First-principles data

- Y4GeBi2Te [P2/m]: SG4 near-Fermi-level density of states (DOS, window half-width ≈ 0.4 eV) 0.240 states/eV per atom
- ZrPd<sub>2</sub>Cu [Pmmn], Hf replacing Zr (HfZr), 1 out of 8: r2SCAN+SOC near-Fermi-level density of states (DOS, window half-width ≈ 0.4 eV) 0.406 states/eV per atom
- Y<sub>4</sub>CoGa<sub>3</sub> [Pmm2], neutral Co-on-Ga antisite defect (CoGa) (site 2 of 3), 32 atoms/cell: r2SCAN+rVV10 near-Fermi-level density of states (DOS, window half-width ≈ 0.4 eV) 0.924 states/eV per atom
- MnFeCo2Ni4 [P4/mmm], Ag substituting for Co (next to 4 Mn and 8 Ni), 1 in 8: DFT (r2SCAN) (remark: doubtful: the run may have ended in a false, metastable or unconverged electronic or spin state) near-Fermi-level density of states (DOS, window half-width ≈ 0.4 eV) 0.619 states/eV per atom, total spin moment m<sub>s</sub> of the cell 49.36 Bohr magnetons
- Mg<sub>2</sub>Sc<sub>3</sub>Ag [P4/mmm]: hybrid DFT (HSE06) near-Fermi-level density of states (DOS, window half-width ≈ 0.4 eV) 0.662 states/eV per atom, arithmetic mean of the Voigt and Reuss shear moduli 38.55 GPa, Young's modulus E in the Hill approximation 95.23 GPa, elastic constant C<sub>11</sub> 95.53 GPa, elastic constant C<sub>12</sub> 44.75 GPa, elastic constant C<sub>13</sub> 46.37 GPa
- Ge<sub>2</sub>Si<sub>13</sub>C [Cm]: DFT-PBEsol near-Fermi-level density of states (DOS, window half-width ≈ 0.4 eV) 0.070 states/eV per atom
- TaRu3 [P63/mmc]: DFT (r2SCAN) near-Fermi-level density of states (DOS, window half-width ≈ 0.4 eV) 1.079 states/eV per atom
- TiAl5 [Cmmm]: DFT-PBEsol near-Fermi-level density of states (DOS, window half-width ≈ 0.4 eV) 0.590 states/eV per atom
- MnCo<sub>5</sub>Ga<sub>6</sub> [Immm], neutral Ga monovacancy (VGa) (14-fold site), 24 atoms/cell: DFT-PBEsol near-Fermi-level density of states (DOS, window half-width ≈ 0.4 eV) 0.636 states/eV per atom, spin polarization near E<sub>F</sub> -22.62 %, total spin moment m<sub>s</sub> of the cell 4.878 Bohr magnetons, largest single-site spin moment (m<sub>max</sub>) 2.740 Bohr magnetons
- In3AlAsSb3 [P3m1]: BEEF-vdW near-Fermi-level density of states (DOS, window half-width ≈ 0.4 eV) 0.076 states/eV per atom
- Nb<sub>3</sub>B<sub>2</sub> [P4/mbm], Lu replacing Nb (LuNb) (6-fold site), 8.33% Lu-doped: v2-sregTM near-Fermi-level density of states (DOS, window half-width ≈ 0.4 eV) 0.395 states/eV per atom
- Ca<sub>3</sub>Pd<sub>2</sub> [R-3], neutral B interstitial defect (B<sub>i</sub>), 30 atoms/cell: DFT-PBEsol near-Fermi-level density of states (DOS, window half-width ≈ 0.4 eV) 0.456 states/eV per atom